Computed values

## PtCd2Ag2 (space group Cm)
HSE06 results
cell volume per atom: 18.0 Å³/atom

## monoclinic GeSi₄C₂ (space group Cm), substitutional As impurity at the Si site (site 5 of 8), 1 of 24 replaced
PET-MAD-S 1.6 (machine-learned potential) results
ΔE_sub: -0.04 eV

## tetragonal Cs₂TeCl₄I₂ (space group I4/mmm)
TASK results
median energy of optical transitions: 5.619 eV

## cubic Ti₄H₇F (space group P4̄3m)
PBEsol results
density of electronic states g(E) within roughly 0.4 eV on either side of the Fermi level: 0.533 states/eV per atom
electron spin polarization in an energy window around E_F: 19.32 %
largest on-site spin moment: 0.356 Bohr magnetons
energy of mixing ΔE_mix (reference states: TiH₂ and TiF₂, both in space group Fm3̄m): 89.95 meV per atom

## hexagonal Sr₇H₁₂Br₂ (space group P6̄), neutral vacancy on the Br sublattice (23-fold site), relative to the pure elements, supercell of 63 atoms
r2SCAN results
remark: doubtful: a label or description may not fit the structure that was computed
E_f: 4.38 eV

## monoclinic Sr₄GaBi (space group C2/c), substitutional Pb impurity at the Bi site, 1 of 4 replaced
r2SCAN+SOC results
density of electronic states g(E) within roughly 0.4 eV on either side of the Fermi level: 0.657 states/eV per atom

## NbV2 (space group Fd-3m), Mo substituting for Nb, 1 in 8
PBEsol results
density of electronic states g(E) within roughly 0.4 eV on either side of the Fermi level: 1.198 states/eV per atom

## tetragonal ordered Hf₁.₅Zr₀.₅Rh (space group P4mm), substitutional Nb impurity at the Zr site, 1 of 4 replaced
optB88-vdW results
density of electronic states g(E) within roughly 0.4 eV on either side of the Fermi level: 0.726 states/eV per atom

## Ta5Ti3C8 (space group C222), neutral Ti vacancy (site 2 of 2), 32-atom cell, from the pure elements
r2SCAN results
E_f: 5.92 eV

## trigonal HfMoN (space group P3m1), neutral vacancy on the Mo sublattice, 27 atoms per supercell
LDA results
density of electronic states g(E) within roughly 0.4 eV on either side of the Fermi level: 0.379 states/eV per atom

## Ca2ZnN2 (space group I4/mmm), (100) surface, 5.3 Å film
r2SCAN results
mean nearest-neighbour distance: 2.011 Å
film thickness t from the outermost nuclear positions: 3.869 Å
minimum atomic pair distance r_min: 1.823 Å

## orthorhombic AgTaS₃ (space group Cmcm)
LDA results
density of electronic states g(E) within roughly 0.4 eV on either side of the Fermi level: 0.073 states/eV per atom